Simulation summary

Within r²SCAN, Co substituting for Al at the CoAl(110)/Si-terminated 3C-SiC(111) coincidence interface (antisite areal density 1/0.90 nm⁻², 8:11 coincidence-site supercell, twisted by 12.4°, with 3.1% and -3.3% strain on SiC) (remark: this method missed its lab check; an idealized interface, with no sites tried inside the SiC; the host has moments that may be an artifact; the interface was relaxed in a higher electronic state) is found to have a Rice-Wang change in the work of separation per antisite atom (negative if embrittling) (antisite atom on the CoAl fracture surface) of 0.50 eV and a change in the work of separation per area (antisite atom on the CoAl fracture surface) of 0.09 J/m².
Within CCSD(T)//ωB97X-D3(BJ), the gas-phase dissociative ionization e⁻ + Ga(NMe2)2 → Ga(NMe2)⁺ + NMe2 + 2 e⁻ (remark: not checked against measurements) is found to have a thermochemical threshold energy at 0 K of 8.62 eV.
[CrO3Cl]− in water (tetrahedral shape, 2S + 1 = 1) was studied in ωB97M-V/SMD//B3LYP-D4 with no outer waters, where its HOMO energy equals -10.679 eV, its LUMO energy (may be a diffuse state) equals -0.595 eV, its continuum solvation energy equals -223.1 kJ/mol and its dipole moment (about the center of mass) equals 1.75 D.
SiHN(CH3)2(a) → N(CH3)2(a) + SiH(a) on the (110) face of CsCl-prototype RuSi terminated by both Ru and Si was studied in optB88-vdW//rev-vdW-DF2 (remark: not checked against measurements), where its reaction energy (each species adsorbed separately) equals 0.99 eV.